Calculated properties

When La$_2$Rh in #225 is calculated with HSE06 hybrid DFT, the density of states within about 0.2 eV of the Fermi level is 0.846 states/eV per atom, the mean Fermi velocity is 4.635 10⁵ m/s, the elastic constant C11 is 119.3 GPa, the elastic constant C12 is 27.08 GPa and the elastic constant C44 is -11.64 GPa.